Compound	Symmetry	System	Theory	Remark	Result
Cs2AuSbCl6	P4/mmm, tetragonal	at a pressure of 2 GPa	DFT-PBEsol	-	calculated band-gap energy 0.00 eV
HfSn3S2Se6	P3m1, trigonal	+1.6% (0001) biaxial strain	PBE+D3(BJ)	-	unit cell dimension a 3.831 angstrom; c-axis length 23.64 angstrom; density 5.929 g/cm^3; mean NN distance 2.684 angstrom; minimum distance from Sn to its nearest neighbors 2.634 angstrom; d_max from Sn to its first coordination shell 2.729 angstrom
InRuSn4	I4/mcm	-	SevenNet-l3i5 (machine-learned potential)	-	mean atomic volume 23.8 Å3/atom
Mn2SeTe	R3m, rhombohedral	in the ferromagnetic phase	DFT (LDA)	-	maximum spin magnetic moment on a single atom 4.487 Bohr magnetons
BNT	I-42m, tetragonal	-	DFT (LDA)	doubtful	mh* (harmonic average over directions) 1.982 m_0
FeCo2NiB4	Pm, monoclinic	-	PET-OMat-S (machine-learned potential)	-	lowest zone-center optical phonon frequency (negative if imaginary) 187.1 cm⁻¹
NbMoCN	P3m1, trigonal	under uniaxial strain of +0.5% in the [0001] direction	DFT (LDA)	-	DOS near EF (about ±0.2 eV) 0.382 states/eV per atom; ⟨vF⟩ 3.255 10⁵ m/s
C15 Be2Ta	-	-	r2SCAN+SOC	-	lowest zone-center optical phonon frequency (negative if imaginary) 177.8 cm⁻¹
Mg2PdAl	F-43m, cubic	-	PET-MAD-S 1.6 (machine-learned potential)	-	G_Hill 33.69 GPa; Hill-averaged Young's modulus 88.68 GPa; stiffness matrix element C11 95.07 GPa; stiffness matrix element C12 73.00 GPa; stiffness matrix element C44 67.98 GPa; Poisson's ratio νH in the Hill approximation 0.316
BaSrPb2O6	Imm2, orthorhombic	applied [100]–[010] shear of +1.5%	PBE0@PBE	-	calculated band-gap energy 1.46 eV
Sr2HfSnO6	P4/mmm, tetragonal	P4/mmm starting geometry	DFT-PBE	doubtful: it includes the strain energy of another functional's geometry	formation energy from the elements -2.74 eV atom⁻¹
SrPd2As2	I4/mmm, tetragonal	+3% (001) biaxial strain	DFT-PBE	doubtful: the k-mesh, or the interpolation on it, may be too coarse	DOS near EF (about ±0.2 eV) 0.405 states/eV per atom
HfGeO4	Cmmm	-1.6% biaxial strain in the (010) plane	MACE-MPA-0 (machine-learned potential)	-	elastic strain energy 10.75 meV atom⁻¹; mean in-plane normal stress in the tension-positive convention -9.964 GPa
Hg2SSe	P3m1	-	SevenNet-l3i5 (machine-learned potential)	-	formation energy from the elements -0.17 eV atom⁻¹
Sc2HfO5	Cmc2_1, orthorhombic	-	MACE-MPA-0 (machine-learned potential)	-	bulk modulus K 155 GPa
cadmium germanium diphosphide	R3m, rhombohedral	+1.5% (0001) biaxial strain	DFT-PBEsol	doubtful	⟨vF⟩ 3.527 10⁵ m/s